Calculated properties

crystal  system  functional  remark  average Si nearest-neighbor distance [angstrom]  Si off-center displacement [angstrom]  average nearest-neighbor distance of the replaced atom in the undoped crystal [angstrom]
BAs (F-43m) at a substitutional Si doping level of 5.7×10²⁰ cm⁻³ (B-site dopant fraction x = 1.56%)  periodic array of neutral dopants, at the undoped r2SCAN lattice, site symmetry -43m  r²SCAN  not checked against measurements  2.272  0.00  2.072
AlP (F-43m) at a substitutional Si doping level of 7.6×10²⁰ cm⁻³ (Al-site dopant fraction x = 3.12%)  periodic array of neutral dopants, at the undoped r2SCAN lattice, site symmetry -43m  r²SCAN  not checked against measurements  2.295  0.00  2.372